DFT results

amorphous In-Ga-Zn oxide (In:Ga:Zn = 1:3:6), metal with a share of the trapped electrons at interstitial H (charge -1; with two electrons trapped on metals) by HSE06 ΔSCF on r2SCAN geometries (remark: not checked against measurements; a learned potential made the glass; some sites include a lasting rearrangement of the glass; most sites are probably less stable than at charge +1) => Ga 2p binding energy shift scatter (1σ, 5 sites where the selected atom is Ga) 0.09 eV
H_i in a-In-Ga-Zn-O (In:Ga:Zn = 2:1:3), E_F at CBM, ½H2 as reference state, 162-atom structure no. 5 by HSE06 (remark: a learned potential made the glass; the activation energy is too high, to judge by measurements) => E_form,min + E_mig (long-range), charge +1 0.14 eV
MgF2 (110) surface, ligand transfer F* + HCl → Cl* + HF, which hands Cl to a top Mg atom (originally bonded to 5 F), 1.58 nm² surface cell by RPBE//r2SCAN+rVV10 (remark: not checked against measurements; the ligand ends on another atom) => ΔE_r from isolated reactants to desorbed products 0.53 eV
clean Rh(111) surface, surface Rh atom (bonded to 9 Rh, and to In of the adsorbate; level with the adsorbate-free surface's top heavy atom; one of 3 alike) beside reacted InMe3 (split into CH3In (on Rh) and 2 × CH3 (on Rh)), surface concentration Γ = 1.01 nm⁻² by RPBE ΔSCF on r2SCAN+rVV10 geometries (remark: its lab check passed, but had no case like this; other products may be lower) => E_B(Rh 3d5/2) (E_F = 0, calibrated to one experimental line) 306.83 eV, Rh 3d5/2 binding energy shift relative to the substrate peak -0.39 eV
MoOCl4 adsorbate on non-crystalline SiO2 with an areal density of 4.1 OH groups per nm², associative (non-dissociative) adsorption at 0.69 nm⁻² by CCSD(T)-corrected RPA+rSE//r2SCAN+rVV10 (remark: not checked against measurements; one small patch, and a learned potential made the glass; the surface is metastable, as it has a lower form) => E_slab+ads − E_slab − E_ads,free -0.92 eV
gaseous PtI, name: platinum monoiodide by r2SCAN-D4//ωB97X-D3(BJ) (remark: not checked against measurements; includes a large, rough spin-orbit shift; the ion may have a lower form) => ionization energy (adiabatic) 8.59 eV
2H-WSe2 (P63/mmc) with V on 3.12% of the W sites (5.0×10²⁰ cm⁻³), bulk layered crystal, periodic array of neutral dopants, at the undoped r2SCAN+rVV10 lattice, no spin-orbit coupling by r2SCAN on r2SCAN+rVV10 geometries (remark: not checked against measurements; the sampled k-points may miss some valleys) => ε_v − ε_F 0.217 eV, ε_c − ε_F 1.313 eV
dissociative electron attachment to gas-phase Ru(OH)3 forming OH⁻ and Ru(OH)2 by CCSD(T)//ωB97X-D3(BJ) (remark: not checked against measurements) => thermochemical reaction threshold ΔE(0 K) 1.24 eV
the aqueous reaction H2O2 + Si(OH)2(OSiH3)2 → Si(OH)2(OOH)(OSiH3) + SiH3(OH), undissociated molecules at 1 mol/L in pure water, no explicit solvent by ωB97M-V/C-PCM//B3LYP-D4 (remark: checked against only a few measurements) => ΔG at 25 °C 30.8 kJ mol⁻¹
AlN(10-10), with one OH on each top Al and one H on each top N, after adsorbing 2.2 HCl per nm², 0.93 nm² surface cell by r2SCAN+rVV10 (remark: a rebuilt layer, which a real surface needn't reach; from a provisional projection; the starting surface has a lower form) => avg. ICOHP (N–Al back bonds, intact), before modification, surface N binding 1 added H -5.63 eV, final-state average ICOHP of the unbroken back bonds to Al of surface N atoms having 1 added H neighbors -5.52 eV
clean W(110) surface, tetrakis(dimethylamido)hafnium adsorbed on a full inhibitor layer of hexamethyldisilazane (bound by SiMe3(NHSiMe3) → Si2C6H18N* + ½ H2; 2.0 per nm²), 1.48 nm² supercell by transition-state theory on optB88-vdW//r2SCAN+rVV10 (remark: not checked against measurements; with estimated vibrations) => log10[k_des,mol (s⁻¹)] at 150 °C 11.0, log10[k_des,mol (s⁻¹)] at 250 °C 12.6
reaction CNH* → CN* + H* on Si-terminated ZrSi2(021) (axes c < a < b) by harmonic transition-state theory on rev-vdW-DF2 (remark: this method missed its lab check on barriers) => log10(k_f/s⁻¹) at 200 °C 7.5, log10(k_f/s⁻¹) at 300 °C 8.7, log10(k_f/s⁻¹) at 400 °C 9.5, log10 of the site-normalized backward rate constant in s⁻¹ at unit coverages, 300 °C 2.8